Computed values

Crystal, Space group, Case, Functional, Remark, Result, expt.
MgSc₂S₄(110) [Fd-3m]/Si(110) [Fd-3m] interface, -, -, r2SCAN+rVV10, -, interfacial work of separation 1.26 J/m2; closest atomic contact across the interface 2.12 Å; interfacial dipole -0.548 eV, -
Fm-3m SrS(100) on Fm-3m SnF3(100), -, -, r2SCAN+rVV10 with HSE06 band edges, -, valence band offset of the film with respect to the substrate 0.904 eV; conduction band offset of the film with respect to the substrate 0.350 eV, -
(0001) CsK₂LuNb₂O₈ surface, P-3, -, r2SCAN meta-GGA, -, surface energy γ 0.39 J/m2, -
Er₂RuIr, P4/mmm, partner: Cu(001), r2SCAN+rVV10, -, "r2SCAN+rVV10 work of adhesion Wad with Cu(001) 3.22 J/m2; ratio of work of adhesion to work of cohesion for the interface with Cu(001) (DFT, r2SCAN+rVV10) 0.79", -
Ge(100)/Ta interface, -, -, r2SCAN meta-GGA, -, interface energy 0.639 J/m2, -
LaPO₄(010) (monazite structure) with a Rh(001) overlayer, -, -, r2SCAN+rVV10, this method failed a lab check: a work of adhesion's change between two substrates, interfacial work of separation 0.860 J/m2; work of adhesion (lesser of the work of separation and twice the metal surface energy) 0.856 J/m2; contact angle 136 °, -
Ta₂O₅(100) (B-type pentoxide structure) with a W(110) overlayer, -, -, r2SCAN+rVV10 with HSE06 band edges, -, electron injection barrier 1.24 eV, "W on Ta2O5: Schottky barrier for electrons = 1 eV (PECVD film, 14 nm, Schottky emission I-V)"
BaF₂(111) [Fm-3m]/MgTe(10-10) [P6₃mc] interface, -, -, r2SCAN+rVV10, -, interfacial work of separation 0.828 J/m2; closest atomic contact across the interface 1.90 Å; interfacial dipole -1.31 eV, -
RbBr(110) [Fm-3m]/AlGa₃N₄(010) [Cm] [wurtzite (11-20)] interface, -, -, r2SCAN+rVV10, -, interfacial work of separation 0.421 J/m2; closest atomic contact across the interface 2.43 Å; interfacial dipole -1.76 eV, -
C2/c BeP2(110) on I-42d CuInTe2(110), -, -, r2SCAN+rVV10, -, interfacial work of separation 0.762 J/m2; closest atomic contact across the interface 2.21 Å; interfacial dipole 0.781 eV, -
"InₓGa₁₋ₓAs (x = 0.125)/In₀.₁₈₇₅Al₀.₅₆₂₅Ga₀.₂₅As, pseudomorphic on GaAs(001)", -, -, HSE06+SOC, -, conduction band offset of the second layer with respect to the first layer 0.454 eV; valence band offset of the first layer with respect to the second layer 0.300 eV; calculated band gap of the first layer 1.09 eV; calculated band gap of the second layer 1.84 eV, -
Sc₄Bi₃Te, Cmmm, -, r2SCAN+rVV10, -, modulus of elasticity in shear 40 GPa; elastic modulus (E) 99 GPa, -
film of BeO(11-20) [P6₃mc] on KO(111) [Cmce], -, -, r2SCAN+rVV10 with HSE06 band edges, -, valence band offset of the film with respect to the substrate -4.92 eV; conduction band offset of the film with respect to the substrate 0.439 eV, -
"Rh₂P(110) [Fm-3m]/NaCl(110) [Fm-3m] Schottky contact, coincidence cell 3", -, -, r2SCAN+rVV10 with HSE06 band edges, this method failed a lab check: a barrier's change between two metals on one substrate, electron injection barrier 2.33 eV; hole injection barrier 4.36 eV, -
V₂B, I4/mcm, -, r2SCAN meta-GGA, -, theoretical density 6.00 g/cm3; decomposition energy (negative if stable) 55 meV/atom; cohesive energy Ec 5.79 eV per atom; density of states at the Fermi level 0.58 per eV per atom, -
R-3m Sb(0001) on Fm-3m SrCl2(111), -, -, r2SCAN+rVV10 with HSE06 band edges, this method failed a lab check: a barrier's change between two metals on one substrate, electron injection barrier 2.76 eV; hole injection barrier 3.89 eV, -
Fm-3m LiBr(110) on I-42d CuAlSe2(110), -, -, r2SCAN+rVV10, -, interfacial work of separation 0.675 J/m2; closest atomic contact across the interface 2.44 Å; interfacial dipole -1.04 eV, -
Cd₂SeTe(110)/NbC interface, -, -, r2SCAN meta-GGA, -, interface energy 1.09 J/m2, -
In0.5Al0.375Ga0.125As/In0.625Al0.375As on InP(001), -, -, HSE06+SOC, -, conduction band offset of the second layer with respect to the first layer -0.0126 eV; valence band offset of the first layer with respect to the second layer -0.0327 eV; calculated band gap of the first layer 1.19 eV; calculated band gap of the second layer 1.15 eV, -
CaCl₂(010) [Pnnm]/SrHCl(001) [P4/nmm] interface, -, -, r2SCAN+rVV10, -, interfacial work of separation 0.445 J/m2; closest atomic contact across the interface 2.83 Å; interfacial dipole 0.759 eV, -
hexagonal WN, P-6m2, -, r2SCAN meta-GGA, -, adhesion work on the Ni(111) surface (r2SCAN meta-GGA) 2.70 J/m2; interface energy γ_int with the (111) face of nickel from r²SCAN 0.36 J/m2; r2SCAN wetting ratio with Ni(111) 0.63, -
film of GaSb(110) [F-43m] on CsBr(110) [Pm-3m], -, -, r2SCAN+rVV10 with HSE06 band edges, -, valence band offset of the film with respect to the substrate 1.86 eV; conduction band offset of the film with respect to the substrate -3.10 eV, -
InAs(110)/Ag interface, -, -, r2SCAN meta-GGA, -, interface energy 0.700 J/m2, -
BaCeO₃(001) [Pnma]/SiC(110) [F-43m] interface, -, -, r2SCAN+rVV10, -, interfacial work of separation 2.18 J/m2; closest atomic contact across the interface 1.67 Å; interfacial dipole -2.28 eV, -
TaN(11-20) [P-6m2]/ZnO(11-20) [P6₃mc] Schottky contact, -, -, r2SCAN+rVV10 with HSE06 band edges, this method failed a lab check: a barrier's change between two metals on one substrate, electron injection barrier -0.0505 eV; hole injection barrier 2.57 eV, -
W(110) on Nb2O5(110) (B-type pentoxide structure), -, -, r2SCAN+rVV10 with HSE06 band edges, -, electron injection barrier 0.414 eV, -
"Al(110) [Fm-3m]/SrCN₂(01-12) [R-3m] Schottky contact, coincidence cell 2", -, -, r2SCAN+rVV10 with HSE06 band edges, this method failed a lab check: a barrier's change between two metals on one substrate, electron injection barrier 1.52 eV; hole injection barrier 2.89 eV, -
Ti₅Si₃(10-10) [P6₃/mcm]/MgSiN₂(010) [Pna2₁] interface, -, -, r2SCAN+rVV10, this method failed a lab check: work of separation, interfacial work of separation 2.66 J/m2, -
BiTeI/PtSe₂ van der Waals heterostructure, -, -, HSE06 with r2SCAN's spin-orbit shift, -, calculated band gap of the bottom layer 1.74 eV; calculated band gap of the top layer 1.17 eV, -
monolayer Sb2Te3 on Sc(0001), -, -, r2SCAN+rVV10 with HSE06 band edges, "the sheet didn't stay whole; this method failed a lab check: a barrier's change between two contacts, against spectra", electron injection barrier -0.106 eV; hole injection barrier 0.840 eV, -
TiW(100) [Fd-3m] [bcc (100)]/Lu₂SiO₅(10-1) [C2/c] Schottky contact, -, -, r2SCAN+rVV10 with HSE06 band edges, this method failed a lab check: a barrier's change between two metals on one substrate, electron injection barrier 1.68 eV; hole injection barrier 4.84 eV, -
SrZrO₃(010) [Pnma]/KNbO₃(100) [Amm2] interface, -, -, r2SCAN+rVV10, -, interfacial work of separation 1.02 J/m2; closest atomic contact across the interface 2.22 Å; interfacial dipole 1.96 eV, -